{"formula": "OSr", "sg": "P63/mmc, no. 194", "xc": "GGA-PBEsol", "energy relative to the rocksalt structure [meV/atom]": 73.88}